crystal; symmetry; system; functional; remark; result
Ag8As; I4/mmm; (1 0 0) face, 17.3 Å film; HSE06 hybrid DFT; -; DOS within ~0.2 eV of E_F 0.275 states/eV per atom
Li3K2CsSe3O12; Imm2; -; HSE06 hybrid DFT; doubtful: the cell and its end members may not have kept one structure; E_mix (ref. CsLiSeO4 and KLiSeO4, both F-43m) -2.112 meV atom⁻¹
AlCu7; R-3m; -; r2SCAN meta-GGA; -; enthalpy of formation 0.0 eV per atom
Ga3NiLa; I4mm; substitutional Y on the La site, 1 in 5; r2SCAN meta-GGA; -; energy of substitution 0.2 eV